Simulation summary

Within HSE06 on r2SCAN+rVV10 geometries, an unsupported 4-cation-layer (001) slab cleaved from ferroelectric o-Hf0.5Zr0.5O2 (Pca21) (P ∥ c, alternating Hf/Zr planes, 2 H2O(ads)/26 Å² on each face) (remark: this method missed its lab check; it may have no barrier to the lower form; sensitive to the arrangement of H; only metastable; the k-mesh can miss a band edge) is found to have a bulk-referenced ionization potential of the positively polarized surface of 5.43 eV and a bulk-based ionization potential (IP) of the negative polar face of 6.08 eV.